First-principles data

r2SCAN+rVV10 run on I41/amd TiO₂ (anatase) as a freestanding (001) slab 6 cation layers thick, 2×2 cell, with 3 HCl taken up on each face per 57 Å² cell (remark: not checked against measurements; these methods wrongly put other TiO2 phases below rutile) finished: formation energy from bulk rutile (P42/mnm) and free HCl molecules at 0 K = 26.6 meV per cation, E_rel of the parent bulk (ref. bulk rutile, P42/mnm) = -4.3 meV per cation
r2SCAN ΔSCF run on alpha-Al2O3 (space group R-3c), C on O's site next to Cl on O's site, charge +1, atom: Al with 3 O at 1.74 to 1.80 Å, 1 C at 2.03 Å and 1 Cl at 2.16 Å, 2.0 Å from the defect (remark: such values missed their lab check, which had only other elements) finished: ΔBE(Al 2p) vs. defect-free bulk = 0.00 eV, initial-state Al 2p binding-energy shift with respect to the pristine crystal = 0.22 eV, core-hole screening component of the aluminum 2p XPS chemical shift vs. the defect-free crystal = -0.22 eV
HSE run on wurtzite GaN (space group P63mc), N on Ga's site, net spin 1 μB at charge +3 and 0 μB at charge +2 finished: triple donor level (+2/+3) above Ev = 0.29 eV, triple donor level (+2/+3) below Ec = 2.92 eV
r2SCAN+rVV10//rev-vdW-DF2 run on CH₂CNCH₂* → CH₂CN* + CH₂* on Si-terminated IrSi(011) (b < a < c) (remark: the same calculation in rev-vdW-DF2 missed its lab check) finished: forward activation barrier from the adsorbed reactant = 0.89 eV
PBE0-D3(BJ)//ωB97X-D3(BJ) run on gas-phase ion-pair formation e⁻ + RuCpMe(CO) → RuCp(CO)⁺ + CH3⁻ + e⁻ (remark: not checked against measurements) finished: thermochemical threshold Eth(0 K) = 9.02 eV
ωB97M-V//ωB97X-D3(BJ) run on reaction MoCl₂(CO)⁺(g) → MoCl(CO)⁺(g) + Cl(g) (remark: not checked against measurements) finished: dissociation energy D_0 = 3.34 eV
rev-vdW-DF2 run on SiH₃Cl* → SiH₂Cl* + H* on Si-terminated tetragonal MoSi₂(112) with 16.9 preadsorbed Si atoms/nm², 1.24 nm² cell (remark: not checked against measurements; the surface itself rearranges; the layer rearranges into a lower form than its reference; the layer has a lower arrangement that the search missed) finished: reaction energy with each species adsorbed separately = -1.29 eV
DFT-LDA run on Mg and Sn co-doped wurtzite GaN (8.33% and 8.33% of cation sites, respectively), stress-free, one quasi-random Ga40Mg4Sn4N48 cell, single domain (remark: not checked against measurements) finished: piezoelectric stress constant e33 = 1.01 C m⁻², piezoelectric stress constant e31 = -0.52 C m⁻², piezoelectric stress constant e15 = -0.36 C m⁻², effective thin-film piezoelectric coefficient e31,f = -0.80 C m⁻²
r2SCAN molecular dynamics run on bare W(100), one impact of a neutral 8 eV He atom, incident along the normal, on a line that passes 0.55 Å from W at the top and 1.49 Å from W 1.5 Å below the top, slab at 0 K (remark: one trajectory, not a mean) finished: maximum helium penetration past the outermost surface atom (negative if short of it) = -1.08 Å, nearest approach of the impinging particle to any tungsten atom = 1.26 Å, maximum recoil energy of any W target atom = 0.44 eV
scalar-relativistic r2SCAN run on isolated neutral Co–Tl atom pair, lowest electronic state found, spin-unrestricted finished: ⟨S²⟩ at 2.4 Å = 2.14
ωB97M-V/SMD//B3LYP-D4 run on first intermediate in the aqueous cleavage of the Si-O bond of SiF3-OPO(OH)2 (a cluster model of phosphosilicate glass) by acid hydrolysis with H3O⁺, 3 further explicit waters, etchant at 1 mol/L, associative path; at this point: adduct finished: bond order (Wiberg) of the Si–O linkage to the departing fragment = 0.63, intrinsic atomic orbital partial charge on the central silicon atom = 2.06 e, leaving-oxygen IAO charge = -0.97 e
RPBE//rev-vdW-DF2 run on the reaction SiI2OCH3* → SiIOCH3* + I* on Si-terminated NbSi2(10-12) (remark: not checked against measurements; the surface itself rearranges) finished: reaction energy with each species adsorbed separately = -0.24 eV
rev-vdW-DF2 run on C on B's site beside C on N's site in free-standing monolayer h-BN (remark: not checked against measurements) finished: complex binding energy for neutral defects (energy released on pairing) = 4.00 eV
r2SCAN on r2SCAN+rVV10 geometries run on tantalum-doped 2H-MoSe₂ (P63/mmc) at a doping level of 5.0×10²⁰ atoms/cm³ (3.12% Mo-site substitution), bulk layered crystal, periodic array of neutral dopants, at the undoped r2SCAN+rVV10 lattice, no spin-orbit coupling (remark: not checked against measurements) finished: free-hole count per dopant = 1
DD-r2SCAN run on 4H-SiC (space group P6₃mc, #186), boron at an interstitial site (Bᵢ), net spin 0 μB at charge +3 and 1 μB at charge +2, in a metastable form at charge +2 finished: triple donor level (+2/+3) above Ev = 1.49 eV, triple donor level (+2/+3) below Ec = 2.01 eV
HSE run on Al₂O₃ on Si(001) with an interfacial SiO₂ layer, O atom (bonded to 1 Si at 1.57 Å and 1 Al at 1.71 Å with an angle of 153°; 0.4 Å into the amorphous Al2O3 from the SiO2/Al2O3 interface nearest the channel's upper face) in a stack (remark: one small model of the interface) finished: O IAO charge (ground state) = -0.92 e